DFT results

DFT (LDA) predicts that Ge₃Ru₄V (space group I4/mmm) has a calculated band gap of 0.00 eV.

DFT (LDA) gives AlN (space group Fm3̄m) (+1.5% [001] uniaxial strain, lateral dimensions fixed) a calculated band gap of 4.21 eV. In the lab, unstrained AlN (adamantine, P63mc) shows a band gap of 6.2 eV (300 K).

PET-OMat-S (machine-learned potential) gives InPS₂Se₂ (space group P1) a shear modulus (Hill average) of 8.35 GPa, a Young's modulus (Hill average) of 20.72 GPa, a Poisson's ratio (Hill average) of 0.242, a longitudinal speed of sound in a polycrystal of 2.613 km/s, a transverse speed of sound in a polycrystal of 1.525 km/s and an elastic Debye temperature of 165.1 K.

PET-OMat-S (machine-learned potential) predicts that Co₂PdPt₂ (space group C2/m) has a bulk modulus of 179 GPa.